When the (011) surface of Hg2MoO4 (P21/c) is calculated with r2SCAN meta-GGA, the specific surface energy is 0.2 J/m^2. When the (100) face of ordered Cd0.5Zn0.5Sb0.5As0.5 (Pca2_1) is calculated with r2SCAN meta-GGA, the specific surface energy is 0.4 J/m^2. When the (331) surface of TmPd2Sn (Fm-3m) is calculated with r2SCAN meta-GGA, the specific surface energy is 1.2 J/m^2. When the (21-30) face of Au2Ag3Rb (P6/mmm) is calculated with r2SCAN meta-GGA, the specific surface energy is 0.7 J/m^2. When the (101) face of PbYDy2B (P4/mmm) is calculated with r2SCAN meta-GGA, the specific surface energy is 1.3 J/m^2. When the (21-30) face of SnZnS2 (P6_3mc) is calculated with r2SCAN meta-GGA (remark: perhaps lowered by a distortion), the specific surface energy is 0.3 J/m^2. When the (0001) face of Rh3GaCo2S8 (R-3m) is calculated with r2SCAN+rVV10 (remark: may be polar), the specific surface energy is 1.1 J/m^2. When the (10-14) face of LaSn3 (lanthanum tristannide) (R-3m) is calculated with DFT-LDA, the specific surface energy is 0.7 J/m^2. When the (01-15) face of Sc3LiS4 (R-3m) is calculated with r2SCAN+rVV10, the specific surface energy is 0.8 J/m^2. When the (114) face of AlCs2Te2I (I-4m2) is calculated with r2SCAN meta-GGA, the specific surface energy is 0.2 J/m^2. We ran r2SCAN meta-GGA on the (110) surface of K2Mg2(SO4)3 (P213) (remark: may be polar) and found that its specific surface energy is 0.8 J/m^2. We ran r2SCAN meta-GGA on the (110) face of Be4Ac3NdO10 (P1) and found that its specific surface energy is 1.1 J/m^2. We ran r2SCAN+rVV10 on the (411) surface of Ba3Bi4O12 (Im-3m) and found that its specific surface energy is 1.0 J/m^2. We ran r2SCAN meta-GGA on the (001) face of AlSc4P5 (I4/m) and found that its specific surface energy is 0.7 J/m^2. We ran r2SCAN meta-GGA on the (100) surface of CsTlZrTe3 (P21/c) and found that its specific surface energy is 0.1 J/m^2. We ran r2SCAN meta-GGA on the (01-15) face of AgGe2SbTe4 (R-3m) and found that its specific surface energy is 0.2 J/m^2. We ran r2SCAN meta-GGA on the (11-21) face of Pb2GeO6 (P321) and found that its specific surface energy is 1.0 J/m^2. When the (02-21) surface of WO3 (R3c) is calculated with r2SCAN meta-GGA (remark: perhaps lowered by a distortion), the specific surface energy is 0.7 J/m^2. When the (11-21) face of CaV2O6 (calcium metavanadate) (P-3) is calculated with r2SCAN meta-GGA, the specific surface energy is 0.4 J/m^2. When the (100) face of IrMo3 (Pm-3n) is calculated with DFT (PBEsol), the specific surface energy is 3.2 J/m^2. We ran r2SCAN meta-GGA on the (01-11) face of CoFe3Si4 (P3_1) and found that its specific surface energy is 2.2 J/m^2. We ran DFT (PBEsol) on the (10-12) face of NbTi2C2N (P6_3/mmc) and found that its specific surface energy is 2.8 J/m^2. When the (100) face of FeSbO4 (iron antimonate) (I4_1md) is calculated with r2SCAN+U, the specific surface energy is 1.2 J/m^2. We ran r2SCAN meta-GGA on the (010) surface of AgCd3 (Pmmn) and found that its specific surface energy is 0.7 J/m^2. We ran r2SCAN+rVV10 on the (11-1) face of W4Sc3CoY4O24 (Cc) (NSP calculation) (remark: may be polar) and found that its specific surface energy is 1.7 J/m^2. When the (111) face of V2Ti3AlN3 (P4/mmm) is calculated with r2SCAN meta-GGA, the specific surface energy is 1.9 J/m^2. We ran r2SCAN+rVV10 on the (116) surface of AgInSnSe4 (I-4) (remark: may be polar) and found that its specific surface energy is 0.5 J/m^2. We ran r2SCAN meta-GGA on the (10-13) surface of Sc3B4S (P-6m2) and found that its specific surface energy is 1.8 J/m^2. When the (101) face of AlHgCaNaS4 (Pc) is calculated with DFT (PBEsol), the specific surface energy is 0.4 J/m^2. When the (100) face of Zr2SiN4 (Fd-3m) is calculated with r2SCAN meta-GGA, the specific surface energy is 1.3 J/m^2. When the (0001) face of Na2TiF6 (sodium hexafluorotitanate) (R3) is calculated with r2SCAN meta-GGA (remark: may be polar), the specific surface energy is 0.8 J/m^2. We ran r2SCAN+U on the (11-23) face of Ta2HfBa3Se9 (P6_3/mmc) and found that its specific surface energy is 0.5 J/m^2.